rev-vdW-DF2//r2SCAN+rVV10 predicts that the reaction O-SiH2I* + H2O → O-SiH2(OH)* + HI (co-reactant's ligand exchange; following O-H* + SiH2I2 → O-SiH2I* + HI; the grafted Si is bonded to one O of the surface) on a-SiO$_2$ with 4.1 OH/nm² (1.45 nm² cell) (remark: not checked against measurements; one patch of a glass that a learned potential made) has an adsorption energy before reaction (negative if bound) of -0.51 eV, a reaction energy (from the separated reactants to the separated products) of -0.28 eV, a reaction energy (from the separated reactants to the adsorbed products, before desorption) of -0.65 eV and a desorption energy of the gaseous product of 0.37 eV. HSE06-D3(BJ)//r2SCAN+rVV10 with a CCSD(T) cluster correction gives the reaction SiH3Cl(g) → SiH3* + Cl* (dissociative adsorption) at two bonded surface atoms (bare Si and bare Si) on otherwise H-passivated Si(110) surface (1.25 nm² cell) (remark: not checked against measurements) an adsorption energy before reaction (negative if bound) of -0.39 eV and a reaction energy (from the separated reactants to the product) of -2.43 eV.